Simulation summary

1. monoclinic HfO$_2$, Sr–Zr complex (SrHf–ZrHf), charge -1, spin 1/2, about C1 symmetry, nucleus: Hf with 7 O at 2.02 to 2.42 Å, 2.03 Å from the atom with the most spin: DD-PBE0 on HSE06 geometries net spin on the atom (in its Voronoi cell) -0.015 electrons
2. Cl/TiN(100) at a coverage of 2.8 atoms/nm² on the initially bare surface, recoil ejection of TiCl from the surface, kick along the outward normal to the group TiCl as a whole, which has 5 Ti-N bonds to the surface and whose Ti lies 2.31 Å below the highest atom, 0.71 nm² cell at 0 K, one trajectory after a recoil of 8.573 eV: r2SCAN molecular dynamics greatest force pulling the TiCl back 4.32 eV/Å, rise of the TiCl at the greatest force 0.930 Å, angle of its flight from the normal (as the TiCl comes clear) 8 degrees, kinetic energy of its lateral motion (as the TiCl comes clear) 0.01 eV, kinetic energy of its rotation and vibration (as the TiCl comes clear) 0.01 eV, kinetic energy of the slab (as the TiCl comes clear) 0.58 eV
3. hexagonal GaN, Fe–Si complex (FeGa–SiGa), in its lowest form at each charge: DD-r2SCAN (remark: not checked against measurements) relaxation volume (charge +1, Fermi level at the valence band top) -3.9 Å³, relaxation volume (charge +1, Fermi level at the conduction band bottom) 2.2 Å³, slope of the formation energy with tensile biaxial strain in the (001) plane (charge +1, Fermi level at the valence band top) 36 meV/%, slope of the formation energy with tensile strain under uniaxial stress along [100] (charge +1, Fermi level at the valence band top, minimum over orientations) 5 meV/%, slope of the formation energy with tensile strain under uniaxial stress along [100] (charge +1, Fermi level at the valence band top, maximum over orientations) 17 meV/%
4. decomposition of surface-bound CH$_3$OH to surface-bound CH$_2$OH and hydrogen adatom on Ir(100): RPBE//rev-vdW-DF2 (remark: not checked against measurements) reaction energy (each species adsorbed separately) -0.27 eV
5. initial complex formed between PtCl₂(CO) and HBr in the gas phase before the oxidative-addition step that yields PtHBrCl₂(CO), 2S+1 = 1: PW6B95-D3(BJ)//ωB97X-D3(BJ) (remark: not checked against measurements) enthalpy at 298 K relative to the separated reactants -85.3 kJ/mol
6. the aqueous cleavage of the Zr-O bond of Zr(OH)3-OZr(OH)3 (a cluster model of ZrO2) by acid hydrolysis with H3O⁺, 6 further explicit waters, etchant at 1 mol/L, hydrolysis: r2SCAN-D4/SMD//B3LYP-D4 (remark: this method missed its lab check; includes the metal's uptake of water; the metal may hold too few waters; forms with a further bridge, which can be much lower, were left out) Gibbs energy of the reactant complex relative to the separated reactants (25 °C) -127.1 kJ/mol, Gibbs energy of the transition state relative to the separated reactants (Zr-O forms and Zr-O breaks, 25 °C) -67.6 kJ/mol, Gibbs energy of the product complex relative to the separated reactants (25 °C) -96.1 kJ/mol
7. RuF5 adsorbed on Ru(0001) precovered with 13.8 Al per nm², 1.02 nm² cell: r2SCAN+rVV10//rev-vdW-DF2 (remark: the same calculation in rev-vdW-DF2 missed its lab check on clean surfaces; an adsorbed state may be short-lived; it may split as it lands) adsorption energy (negative if bound) -7.30 eV, change in adsorption energy from the clean surface (positive if weaker) -2.39 eV
8. hydroxylated α-Al2O3(0001), with 15.3 bridging OH per nm², reaction O-SiH2(NHtBu)* + H2O → O-SiH2(OH)* + tBuNH2 (co-reactant's ligand exchange; following O-H* + SiH2(NHtBu)2 → O-SiH2(NHtBu)* + tBuNH2; the grafted Si is bonded to one O of the surface), 1.37 nm² cell: HSE06-D3(BJ)//r2SCAN+rVV10 (remark: r2SCAN+rVV10 missed its lab check on barriers) activation barrier (from the adsorbed state) 1.06 eV, transition-state energy (relative to the separated reactants) 0.45 eV, reverse barrier (from an intermediate) 1.34 eV
9. α-cristobalite SiO$_2$(101) with 4.9 single Si-OH groups per nm², reaction O-Mn(C5H5)* + N2H4 → O-Mn(NHNH2)* + CpH (co-reactant's ligand exchange; following O-H* + MnCp2 → O-Mn(C5H5)* + CpH; the grafted Mn is bonded to one O and one OH of the surface), 1.63 nm² cell: r2SCAN+rVV10 (remark: the reference surface isn't in its lowest form) H-C distance at the transition state (a bond that the reaction forms) 1.27 Å, Mn-N distance at the transition state (a bond that the reaction forms) 2.07 Å, N-H distance at the transition state (a bond that the reaction breaks) 1.54 Å, Mn-C distance at the transition state (a bond that the reaction breaks, shortest of 5) 2.34 Å, Mn-C distance at the transition state (a bond that the reaction breaks, longest of 5) 3.10 Å, lower bound on the transition state's imaginary frequency 669 cm-1
10. C-type Sc$_2$O$_3$, F–H complex (F$_{O}$–H$_{i}$), charge 0, C1 symmetry, atom: the defect's F, with 4 Sc and 1 O as neighbours: r2SCAN meta-GGA single-atom (Einstein) wavenumber (stiffest axis, with all other atoms held) 383 cm-1, single-atom (Einstein) wavenumber (middle axis, with all other atoms held) 298 cm-1, single-atom (Einstein) wavenumber (softest axis, with all other atoms held) 218 cm-1
11. molybdenite (MoS$_2$) in P6$_3$/mmc, N–Ti complex (NS–TiMo), 2H polytype, at the measured lattice, charge -1, Cs symmetry: RPBE bond length N-Ti (at the defect) 1.977 Å
12. baddeleyite (ZrO$_2$), Al–Cl complex (AlZr–ClO), charge +1, spin 1/2, on the O site with 3 Zr at a mean 2.09 Å, about C1 symmetry, nucleus: O with 3 Zr at 2.06 to 2.17 Å, 2.65 Å from the atom with the most spin: r2SCAN on HSE06 geometries (remark: this charge is never the stable one; the sign means little, as η is near 1) quadrupole coupling eQVzz/h of ¹⁷O -0.96 MHz
13. a-InGaZnO$_4$, reaction Ga-O + CH3OH → Ga-OCH3 + H-O of one molecule with one Ga-O bond, at one 1.85 Å bond picked as typical, with the attacked Ga bonded to 4 O, and the leaving O to 1 Ga, 1 Zn and 1 In at angles of 112° and 119° to the bond: r2SCAN+rVV10 (remark: this method missed its lab check on reaction energies; a learned potential made the glass; other bonds change too; the search is unsure in glasses with a metal; the molecule falls apart with no barrier; the attacked bond doesn't fully break) free energy of reaction (each gas at 1 bar, 25 °C) 2.62 eV, free energy of reaction (each gas at 1 bar, 400 °C) 3.41 eV, free energy of reaction (each gas at 1 bar, 900 °C) 4.43 eV
14. amorphous indium gallium zinc oxide with an atomic ratio of In:Ga:Zn = 3:1:1, In atom (bonded to 5 O and 1 H; to 5 O without the defect; 1.98 Å from the defect) at interstitial H (charge -1; as H on metal; nearest metals Zn at 1.6 Å, In at 2.0 Å, In at 2.7 Å, Ga at 3.1 Å and In at 3.4 Å): r2SCAN meta-GGA (remark: not checked against measurements; a learned potential made the glass; usually not the lowest form at this charge; without the cell's charged background, about 0.2 eV higher per unit of positive charge; with the core hole its sign may differ) initial-state In 1s binding-energy shift (relative to its element's mean in the defect-free film) -0.19 eV, initial-state In 1s binding-energy shift (relative to the same atom without the defect) -0.12 eV
15. diamond-cubic Ge, P–vacancy pair (PGe–VGe), at the measured lattice, charge -3, C3v symmetry, local vibrational mode: the only one, 2-fold degenerate: RPBE harmonic wavenumber (64-site cell, one k-point) 333 cm-1
16. clean Mo(100) surface after addition of 7.6 F/nm², recoil ejection of MoF from the surface, kick along the outward normal to the group MoF as a whole with ligands that it shared with its neighbours, which has 9 Mo-Mo, 1 Mo-F and 1 F-Mo bonds to the surface and whose Mo lies 1.52 Å below the highest atom, 0.79 nm² cell at 0 K: PBEsol on r2SCAN geometries (remark: the same calculation in r2SCAN missed its lab check on differences between elements' cohesive energies) frozen-atom removal energy (to take neutral MoF far away with every atom frozen) 9.18 eV